DFT results

Calculations on orthorhombic PbZn4Te5 (Imm2, no. 44) with DFT (PBEsol) yield an effective mass of electrons of 0.66 m₀. With PBEsol+D3(BJ)+SOC, we obtain for tetragonal AlB2P2As (I-4m2, no. 119) (remark: doubtful) an effective mass of electrons of 0.38 m₀. With TASK, we obtain for orthorhombic GaSeS (Pmna, no. 53) an effective mass of electrons of 1.00 m₀. Calculations on LaTaN2O (Ima2) with WC yield an effective mass of electrons of 0.37 m₀.